[r²SCAN] Sc2Fe2RuAl in C2/m, No. 12 (remark: the magnetic order is undecided): maximum magnetic moment on an individual atom = 2.56 μB, saturation magnetic polarisation Js = 0.00 T, absolute DOS spin polarization at EF = 0.00 %, energy change from FM to the most stable non-FM ordering = -3 meV per magnetic atom
[r²SCAN] CaAg3Ti4O12 in Im-3: maximum magnetic moment on an individual atom = 0.43 μB, saturation magnetic polarisation Js = 0.00 T, energy change from FM to the most stable non-FM ordering = -14.8 meV per magnetic atom
[r²SCAN] Mn2FeRu5 in P4/mmm, No. 123: maximum magnetic moment on an individual atom = 3.39 μB, saturation magnetic polarisation Js = 0.02 T, absolute DOS spin polarization at EF = 8 %, energy change from FM to the most stable non-FM ordering = -243 meV per magnetic atom
[r²SCAN] UWC2 in Pnma, No. 62: maximum magnetic moment on an individual atom = 1.01 μB, saturation magnetic polarisation Js = 0.00 T, absolute DOS spin polarization at EF = 0.00 %, energy change from FM to the most stable non-FM ordering = -7 meV per magnetic atom